First-principles data

r²SCAN run on OSc2Si2Sr2 [I4/mmm] finished: shear modulus = 48.8 GPa, Young modulus = 116 GPa, Poisson's ratio (μ) = 0.19, ρ_calc = 3.57 g/cc, bulk modulus = 59.7 GPa, elastic anisotropy index Aᵁ = 0.57
r²SCAN run on GaInO6W [P-31c] finished: magnitude of the Ga quadrupole coupling constant = 2.90 MHz, highest-frequency Ga NQR line = 1.45 MHz, W-site V_zz = 10.0 ×10²¹ V/m², EFG asymmetry parameter η at the W site = 0.00, O-site V_zz = -4.32 ×10²¹ V/m², EFG asymmetry parameter η at the O site = 0.94
r²SCAN+rVV10 run on Br4KLiMg [P2_1/m] finished: formation energy from the elements = -1.73 eV/atom
r²SCAN run on GeLa2NNi [P2_1/m] finished: C44 = 51.1 GPa, C55 = 32.9 GPa, C66 = 40.0 GPa, C15 = 6.4 GPa, C25 = 5.3 GPa, C35 = -10.7 GPa
r²SCAN run on BBaGaIr2 [I4mm] finished: shear modulus = 49.8 GPa, Young modulus = 124 GPa, Poisson's ratio (μ) = 0.25, ρ_calc = 10 g/cc, bulk modulus = 74.6 GPa, elastic anisotropy index Aᵁ = 1.3
r²SCAN run on CuMg4Pd15 [P4/mmm] finished: Bader volume averaged over Mg sites = 5.3 Å³, Bader volume averaged over Pd sites = 17.8 Å³, Bader volume averaged over Cu sites = 11.3 Å³
r²SCAN run on Hf3Rh2Sn3 [P-62m] finished: Hf-site V_zz = 21.8 ×10²¹ V/m², EFG asymmetry parameter η at the Hf site = 0.21, magnitude of the Hf quadrupole coupling constant = 1773 MHz, highest-frequency Hf NQR line = 378 MHz, Rh-site V_zz = 3.05 ×10²¹ V/m², EFG asymmetry parameter η at the Rh site = 0.00
r²SCAN + SOC run on Nb2O8Rb3Sc [P-3m1] finished: spin-orbit-induced spin splitting in the valence band = 0.00 meV, valence-band spin-splitting constant = 0.00 eV Å, magnitude of the conduction-band spin splitting = 0.00 meV, conduction band spin splitting parameter α_c = 0.00 eV Å
r²SCAN+rVV10 run on HfKNaTe3 [C2/m] finished: minimum hafnium–tellurium bond distance d_min = 2.90 Å, minimum sodium–tellurium bond distance d_min = 3.13 Å, minimum potassium–tellurium bond distance d_min = 3.37 Å
r²SCAN+U run on BaCaF6V [P-31c] finished: F-site V_zz = 3.60 ×10²¹ V/m², EFG asymmetry parameter η at the F site = 0.44
r²SCAN run on CCa2Ir [P4/mmm], Ir-193 Mossbauer data finished: Ir isomer shift δ (vs. Ir metal) = 1.81 mm/s
r²SCAN run on SZn [P3m1] finished: electron effective mass m_n* (density of states) = 0.20 m0, N_c at 300 K = 2.3e+18 cm⁻³, E_CB2 − E_CB1 = 0.01 eV, hole mass = 1.4 m0, valence-band density-of-states effective mass = 1.9 m0, effective DOS N_v (T = 300 K) = 6.6e+19 cm⁻³ [experiment: SZn (phase not stated): hole mass 0.57 m_e (weighted average)]